Computed values

Formula & Symmetry & System & Method & Remark & Result \\
\hline
NbRuNiAl & F-43m & - & DFT-HSE06 & - & density of electronic states g(E) within roughly 0.4 eV on either side of the Fermi level 0.695 states/eV per atom \\
rhombohedral ordered In0.25Ga0.75As0.25Sb0.75 & R3m & - & DFT-r2SCAN & - & density of electronic states g(E) within roughly 0.4 eV on either side of the Fermi level 0.048 states/eV per atom \\
orthorhombic CrCoP2 & Pmc2_1 & neutral cobalt antisite on the phosphorus site (next to 2 Co, 4 Cr and 2 P), supercell of 32 atoms & DFT-r2SCAN & - & density of electronic states g(E) within roughly 0.4 eV on either side of the Fermi level 0.453 states/eV per atom; electron spin polarization in an energy window around EF -21.30 %; total spin moment per cell 14.61 Bohr magnetons; highest spin magnetic moment among all atomic sites 1.926 Bohr magnetons \\
monoclinic ordered PtSSe0.5Te0.5 & P2/m & neutral vacancy on the tellurium sublattice, supercell of 24 atoms & r2SCAN+rVV10 & - & density of electronic states g(E) within roughly 0.4 eV on either side of the Fermi level 0.237 states/eV per atom \\
tetragonal CuMnY2C & P4/mmm & - & DFT-r2SCAN & not the ground state & density of electronic states g(E) within roughly 0.4 eV on either side of the Fermi level 0.541 states/eV per atom; electron spin polarization in an energy window around EF -9.13 %; highest spin magnetic moment among all atomic sites 3.073 Bohr magnetons \\
trigonal ordered Zr5Zn0.5Cd0.5Pb3 & P-31m & - & DFT-r2SCAN & - & density of electronic states g(E) within roughly 0.4 eV on either side of the Fermi level 0.702 states/eV per atom; mixing enthalpy with respect to P63/mcm Zr5CdPb3 and P63/mcm Zr5ZnPb3 3.805 meV atom⁻¹ \\
trigonal NiRh2Ru7 & P3m1 & - & TM & - & density of electronic states g(E) within roughly 0.4 eV on either side of the Fermi level 1.046 states/eV per atom \\
Nb3Ru7Ir2 & P-4m2 & neutral Ir vacancy, 48-atom cell & DFT-HSE06 & doubtful: the average over energy may be far from the value at the Fermi level itself, and can even change the other way & density of electronic states g(E) within roughly 0.4 eV on either side of the Fermi level 0.785 states/eV per atom \\
La5Zn3 & P4/mmm & neutral H interstitial, 32-atom cell & r2SCAN+SOC & - & density of electronic states g(E) within roughly 0.4 eV on either side of the Fermi level 0.982 states/eV per atom \\
monoclinic NbSn2VS8 & P2/m & - & r2SCAN+D3(BJ) & - & density of electronic states g(E) within roughly 0.4 eV on either side of the Fermi level 0.213 states/eV per atom; electron spin polarization in an energy window around EF 70.08 %; highest spin magnetic moment among all atomic sites 1.622 Bohr magnetons \\
cubic Sn2Ni & Fm-3m & - & DFT-PBEsol & - & density of electronic states g(E) within roughly 0.4 eV on either side of the Fermi level 0.443 states/eV per atom \\
trigonal VHf6Sb2 & P31m & neutral vacancy on the hafnium sublattice (14-fold site), supercell of 27 atoms & DFT-r2SCAN & - & density of electronic states g(E) within roughly 0.4 eV on either side of the Fermi level 0.701 states/eV per atom \\